First-principles data

* MgGaAlSnN4 [#82]: HSE06 theoretical electronic band gap 2.90 eV